First-principles data

rhombohedral ordered Mg$_{0.5}$Zn$_{0.5}$Te in R3m was studied in PET-OMAD-S (machine-learned potential), where its Voigt–Reuss–Hill shear modulus equals 15.77 GPa, its VRH Young's modulus equals 41.86 GPa, its elastic constant C$_{11}$ equals 64.35 GPa, its elastic constant C$_{12}$ equals 28.79 GPa, its elastic constant C$_{13}$ equals 26.33 GPa and its elastic constant C$_{33}$ equals 73.31 GPa.